{"formula": "cadmium sulfide", "sg": "#59", "case": "(0 1 0) facet, 19.1-Å-thick slab", "xc": "DFT-PBEsol", "surface energy [J/m2]": 0.28}
{"formula": "Y4PtZn2Al", "sg": "#166", "xc": "DFT-PBEsol", "volume [Å³/atom]": 21.6}
{"formula": "La2In2Zn2TeSe5", "sg": "#6", "xc": "DFT-HSE06", "bulk modulus [GPa]": 17}
{"formula": "Tl2HgGeTe4", "sg": "#121", "case": "(1 0 0) facet, 4.2-Å-thick slab", "xc": "AM05", "ionization potential [eV]": 4.87}
{"formula": "GaAs", "sg": "P42/mnm", "case": "(100) surface, 10.4 Å film", "xc": "HSEsol", "calculated smallest direct gap [eV]": 1.652, "experiment": "bulk GaAs (F-43m): band gap = 1.43 eV (bulk)"}
{"formula": "In2PSb", "sg": "Pm", "xc": "DFT-r2SCAN", "lattice constant a [Å]": 6.215, "lattice constant b [Å]": 4.401, "lattice constant c [Å]": 13.22}
{"formula": "ordered Zr0.2Ti0.8", "sg": "#87", "case": "(1 0 1) facet, 10.5-Å-thick slab", "xc": "optB88-vdW", "remark": "doubtful: it includes the strain energy of another functional's geometry", "surface energy [J/m2]": 2.07}
{"formula": "BaV2F12", "sg": "#1", "case": "2D form, 2 monolayers", "xc": "vdW-DF", "ionization potential [eV]": 9.97}
{"formula": "K2PbSn2Se4", "sg": "#12", "xc": "DFT-PBEsol", "remark": "without LO-TO splitting", "highest zone-center phonon [cm-1]": 200}
{"formula": "WTi2Si2C5", "sg": "R3m", "case": "B substituting for C (site 3 of 5), 1 in 20", "xc": "DFT-HSE06", "density of states within about 0.4 eV of the Fermi level [states/eV per atom]": 0.118}
{"formula": "Ba3Au2In7", "sg": "#166", "xc": "SevenNet-0 (machine-learned potential)", "shear modulus (Hill average) [GPa]": 8.84, "Young's modulus (Hill average) [GPa]": 24.48, "elastic constant C11 [GPa]": 44.34, "elastic constant C12 [GPa]": 28.92, "elastic constant C13 [GPa]": 30.07, "elastic constant C33 [GPa]": 53.50}
{"formula": "HfTiSSe3", "case": "substitutional vanadium on the Ti site in a sheet, 1-in-6 replacement", "xc": "DFT-PBEsol", "work function [eV]": 5.47}
{"formula": "MgY2Cu2", "sg": "#127", "xc": "DFT-HSE06", "density of states within about 0.4 eV of the Fermi level [states/eV per atom]": 0.744}
{"formula": "MgScTiS4", "sg": "#74", "case": "neutral Sc antisite on the Mg site (Sc_{Mg}), simulation box of 28 atoms", "xc": "DFT-r2SCAN", "mean outward shift of the defect site's first shell of neighbours [Å]": 0.005, "largest shift of a host atom [Å]": 0.072}
{"formula": "CaF2-type cobalt disilicide", "case": "substitutional Na on the Si site (Na_{Si}), 1-in-16 replacement", "xc": "DFT-PBEsol", "substitution energy [eV]": 3.52}
{"formula": "Mg3Y3PdCuAl", "sg": "P3", "case": "neutral Al-on-Y antisite, 27-atom cell, from the pure elements", "xc": "DFT-HSE06", "remark": "doubtful: it includes the strain energy of another functional's geometry", "formation energy [eV]": 1.00}